crystal	space group	system	functional	remark	result
MoCoGe	P63mc	at 6 GPa	DFT-r2SCAN	-	electronic density of states near the Fermi level (within about 0.2 eV) 0.960 states/eV per atom; H − H(Pnma) 89.95 meV/atom
Hf2NiSi2	C2/m	-1.2% biaxial strain in the (001) plane	DFT-PBEsol	-	electronic density of states near the Fermi level (within about 0.2 eV) 0.525 states/eV per atom; E_strain 4.231 meV/atom; average in-plane stress (tensile positive) -3.931 GPa
tetragonal GaCdNi4Ti2	P4/mmm	-	HSEsol	doubtful: the k-mesh, or the interpolation on it, may be too coarse	electronic density of states near the Fermi level (within about 0.2 eV) 0.499 states/eV per atom
monoclinic In2Ni3Te2	C2/m	(100)-plane biaxial strain: +1.5%, cell clamped out of plane	DFT-PBEsol	-	electronic density of states near the Fermi level (within about 0.2 eV) 0.499 states/eV per atom; E_strain 4.823 meV/atom; average in-plane stress (tensile positive) 2.714 GPa
trigonal YCa2Te3	P-3m1	-	DFT-r2SCAN	-	electronic density of states near the Fermi level (within about 0.2 eV) 0.281 states/eV per atom; Voigt–Reuss–Hill shear modulus 29.37 GPa; Young's modulus (Voigt–Reuss–Hill average) 73.02 GPa; single-crystal elastic constant C11 84.54 GPa; single-crystal elastic constant C12 23.85 GPa; single-crystal elastic constant C13 33.49 GPa
Fe3Pt2	I4/mmm	on the lattice of Fe3Co2	DFT-PBEsol	-	electronic density of states near the Fermi level (within about 0.2 eV) 1.066 states/eV per atom; degree of spin polarisation around EF 3.30 %; largest single-site spin moment (m_max) 2.015 μB; magnetocrystalline anisotropy energy (positive for an easy axis) -0.884 meV/atom; MAE per unit volume (positive for easy-axis anisotropy) -12.94 MJ/m³; orbital moment of the most magnetic element 0.020 μB
tetragonal Ru4MoNb5	P4/mmm	-	vdW-DF3-opt2	-	electronic density of states near the Fermi level (within about 0.2 eV) 1.104 states/eV per atom
orthorhombic Cd3GeS3Te	Amm2	fixed Cd3SnS3Te cell	DFT-PBEsol	-	electronic density of states near the Fermi level (within about 0.2 eV) 0.095 states/eV per atom
orthorhombic PdTa3	Cmmm	under 4 GPa pressure	DFT (LDA)	-	electronic density of states near the Fermi level (within about 0.2 eV) 0.919 states/eV per atom; mean magnitude of the group velocity on the Fermi surface 4.180 10⁵ m/s
trigonal Cu2MgCaSb2	P-3m1	-	DFT-PBEsol	-	electronic density of states near the Fermi level (within about 0.2 eV) 0.109 states/eV per atom
SnSe2	R3m	at 0.5 GPa	rev-vdW-DF2	-	electronic density of states near the Fermi level (within about 0.2 eV) 0.401 states/eV per atom; mean magnitude of the group velocity on the Fermi surface 6.535 10⁵ m/s
La3BiSe2	P-3m1	+1.5% biaxial strain in the (0001) plane	DFT-r2SCAN	-	electronic density of states near the Fermi level (within about 0.2 eV) 0.499 states/eV per atom; E_strain 3.888 meV/atom; average in-plane stress (tensile positive) 1.323 GPa
cubic InPt4Ce	F-43m	-	OFR2	-	electronic density of states near the Fermi level (within about 0.2 eV) 0.836 states/eV per atom
tetragonal Zr2GeSbTe2	P-4m2	-	rSCAN	-	electronic density of states near the Fermi level (within about 0.2 eV) 0.324 states/eV per atom
ZrPdAuIn	F-43m	+2% biaxial strain in the (111) plane	rev-vdW-DF2	-	electronic density of states near the Fermi level (within about 0.2 eV) 0.462 states/eV per atom; mean magnitude of the group velocity on the Fermi surface 5.655 10⁵ m/s; E_strain 10.41 meV/atom; average in-plane stress (tensile positive) 4.405 GPa
hexagonal PtCo6Ni	P-6m2	-	DFT (LDA)	-	electronic density of states near the Fermi level (within about 0.2 eV) 0.729 states/eV per atom; degree of spin polarisation around EF -50.38 %; Voigt–Reuss–Hill shear modulus 127.8 GPa; Young's modulus (Voigt–Reuss–Hill average) 331.1 GPa; single-crystal elastic constant C11 446.3 GPa; single-crystal elastic constant C12 195.7 GPa
Ti3MoCo2Si3	Amm2	+2% biaxial strain in the (001) plane	mBEEF	-	electronic density of states near the Fermi level (within about 0.2 eV) 0.580 states/eV per atom
monoclinic MoP2	C2/m	-	DFT-PBEsol	-	electronic density of states near the Fermi level (within about 0.2 eV) 0.219 states/eV per atom
orthorhombic NiPt2IrMo4	Amm2	-	TPSS	-	electronic density of states near the Fermi level (within about 0.2 eV) 0.968 states/eV per atom
orthorhombic Ga2Cu3Ni3	Pmmm	biaxially strained by -1.5% in the (010) plane	DFT-PBEsol	-	electronic density of states near the Fermi level (within about 0.2 eV) 0.376 states/eV per atom; E_strain 4.015 meV/atom; average in-plane stress (tensile positive) -3.888 GPa
tetragonal Mo2P	I4/mcm	-	DFT-HSE06	-	electronic density of states near the Fermi level (within about 0.2 eV) 0.480 states/eV per atom
orthorhombic MoAs2	Cmc2_1	biaxially strained by +2% in the (001) plane	DFT-PBEsol	-	electronic density of states near the Fermi level (within about 0.2 eV) 0.213 states/eV per atom; E_strain 11.89 meV/atom; average in-plane stress (tensile positive) 5.650 GPa
tetragonal Cu2Cr	I4/mmm	-	DFT-HSE06	not the ground state; doubtful	electronic density of states near the Fermi level (within about 0.2 eV) 0.522 states/eV per atom; mean magnitude of the group velocity on the Fermi surface 4.527 10⁵ m/s
cubic IrFeMoGe	F-43m	-	DFT-r2SCAN	not the ground state	electronic density of states near the Fermi level (within about 0.2 eV) 0.713 states/eV per atom; mean magnitude of the group velocity on the Fermi surface 2.629 10⁵ m/s; degree of spin polarisation around EF 64.46 %; Voigt–Reuss–Hill shear modulus 82.87 GPa; Young's modulus (Voigt–Reuss–Hill average) 222.6 GPa; single-crystal elastic constant C11 329.8 GPa